First-principles data

NiRuAl2 in P4/mmm; PBEsol (remark: doubtful: the cell and its end members may not have kept one structure); enthalpy of mixing ΔH_mix from the Pm-3m end members RuAl and NiAl: -72.01 meV/atom